{"formula": "HgInPS", "sg": "Cm, #8", "xc": "PET-MAD-S 1.6+D3(BJ) (machine-learned potential)", "volume per atom [Å^3/atom]": 25.4}
{"formula": "alpha-SnO", "case": "lead dopant on a tin site, on 1 of 16 sublattice sites", "xc": "AM05", "remark": "doubtful: it includes the strain energy of another functional's geometry", "substitutional energy [eV]": 0.33}
{"formula": "Pd3PtNi6", "sg": "Pm", "xc": "EAM (force field)", "incompressibility [GPa]": 170}
{"formula": "YAg5Al7", "sg": "C2", "case": "Ge substituting for Al (next to 6 Ag, 7 Al and 1 Y), 1 in 14", "xc": "PBEsol", "DOS within ~0.4 eV of EF [states/eV per atom]": 0.254}